Within HSE06, a pair made of tungsten incorporated on the hafnium sublattice and a vacancy on the hafnium sublattice in monoclinic hafnium dioxide (charge -3, spin 1/2, about C1 symmetry, nucleus: O with 1 W at 1.85 Å and 1 Hf at 2.01 Å, 1.85 Å from the atom with the most spin) (remark: the sign means little, as η is near 1) is found to have a ¹⁷O quadrupolar coupling constant C_Q of 2.80 MHz and a η_Q of 0.95.